1. ordered NiPtSn0.5Si0.5 (P4mm, #99): r2SCAN unscreened plasma energy of free electrons 3.53 eV, least unscreened plasma energy over polarisations 3.14 eV, lowest plasmon 16.95 eV, plasmonic quality −ε1/ε2 at 633 nm 0.08, sunlight absorbed by an opaque piece 44 %, daylight through a 10 nm film 26 %
2. LaNiOs (Imma, #74): r2SCAN unscreened plasma energy of free electrons 3.99 eV, least unscreened plasma energy over polarisations 2.95 eV, lowest plasmon 13.22 eV, sunlight absorbed by an opaque piece 40 %, daylight through a 10 nm film 18 %, width of hyperbolic range 0.00 eV
3. ClCu6InO8 (Fm-3m, #225): r2SCAN unscreened plasma energy of free electrons 1.38 eV, sunlight absorbed by an opaque piece 72 %, daylight through a 10 nm film 52 %, mean interband ε2 from 800 to 2500 nm 6.6
4. Hg2HfCl5 (P-1): r²SCAN+rVV10 unscreened plasma energy of free electrons 2.43 eV, least unscreened plasma energy over polarisations 0.15 eV, lowest plasmon 1.85 eV, interband onset 2.29 eV, width of clear window above plasmon 0.44 eV, sunlight absorbed by an opaque piece 73 %
5. AuCu4Zn4 (I4/mmm, #139): r2SCAN unscreened plasma energy of free electrons 8.83 eV, least unscreened plasma energy over polarisations 8.76 eV, lowest plasmon 11.10 eV, plasmonic quality −ε1/ε2 at 633 nm 2.5, sunlight absorbed by an opaque piece 18 %, daylight through a 10 nm film 38 %
6. LaCuAl6 (P4/mmm): r2SCAN unscreened plasma energy of free electrons 3.84 eV, least unscreened plasma energy over polarisations 3.25 eV, lowest plasmon 14.42 eV, sunlight absorbed by an opaque piece 38 %, daylight through a 10 nm film 15 %, width of hyperbolic range 0.00 eV
7. Ba4AgZn (P4/mmm): r²SCAN+rVV10 unscreened plasma energy of free electrons 2.76 eV, least unscreened plasma energy over polarisations 1.97 eV, lowest plasmon 7.75 eV, plasmonic quality −ε1/ε2 at 633 nm 0.51, sunlight absorbed by an opaque piece 45 %, daylight through a 10 nm film 47 %
8. CuInLiY (F-43m, #216): r2SCAN unscreened plasma energy of free electrons 1.72 eV, lowest plasmon 12.67 eV, interband onset 0.55 eV, sunlight absorbed by an opaque piece 52 %, daylight through a 10 nm film 29 %, mean interband ε2 from 800 to 2500 nm 23
9. Au5Mg6Pt (Immm, #71): r2SCAN unscreened plasma energy of free electrons 7.98 eV, least unscreened plasma energy over polarisations 7.81 eV, lowest plasmon 14.33 eV, plasmonic quality −ε1/ε2 at 633 nm 2.0, sunlight absorbed by an opaque piece 16 %, daylight through a 10 nm film 25 %
10. Ga9Pt2Y3 (Immm, #71): r2SCAN unscreened plasma energy of free electrons 4.03 eV, least unscreened plasma energy over polarisations 2.77 eV, lowest plasmon 14.75 eV, sunlight absorbed by an opaque piece 42 %, daylight through a 10 nm film 18 %, width of hyperbolic range 0.00 eV
11. AuCuLaSn2 (P4/nmm, #129): r2SCAN unscreened plasma energy of free electrons 4.24 eV, least unscreened plasma energy over polarisations 3.89 eV, lowest plasmon 12.01 eV, plasmonic quality −ε1/ε2 at 633 nm 0.14, sunlight absorbed by an opaque piece 40 %, daylight through a 10 nm film 23 %
12. ordered CaGa0.5Al0.5 (Cmcm, #63): r2SCAN unscreened plasma energy of free electrons 4.01 eV, least unscreened plasma energy over polarisations 3.13 eV, lowest plasmon 12.22 eV, plasmonic quality −ε1/ε2 at 633 nm 0.48, sunlight absorbed by an opaque piece 41 %, daylight through a 10 nm film 32 %
13. GaGePtSc (Amm2, #38): r2SCAN unscreened plasma energy of free electrons 3.75 eV, least unscreened plasma energy over polarisations 3.39 eV, lowest plasmon 16.31 eV, sunlight absorbed by an opaque piece 45 %, daylight through a 10 nm film 22 %, width of hyperbolic range 0.00 eV
14. Mg9Sr2Y (R-3m, #166): r2SCAN unscreened plasma energy of free electrons 4.18 eV, least unscreened plasma energy over polarisations 4.08 eV, lowest plasmon 10.11 eV, plasmonic quality −ε1/ε2 at 633 nm 0.57, sunlight absorbed by an opaque piece 29 %, daylight through a 10 nm film 30 %
15. Yb2ScSbO6 (P21/c): r2SCAN unscreened plasma energy of free electrons 0.46 eV, least unscreened plasma energy over polarisations 0.39 eV, lowest plasmon 1.03 eV, width of clear window above plasmon 0.00 eV, sunlight absorbed by an opaque piece 81 %, daylight through a 10 nm film 91 %
16. BiTe5Y6 (C2/m, #12): r²SCAN+rVV10 unscreened plasma energy of free electrons 4.70 eV, least unscreened plasma energy over polarisations 4.46 eV, lowest plasmon 15.85 eV, sunlight absorbed by an opaque piece 49 %, daylight through a 10 nm film 72 %, width of hyperbolic range 0.00 eV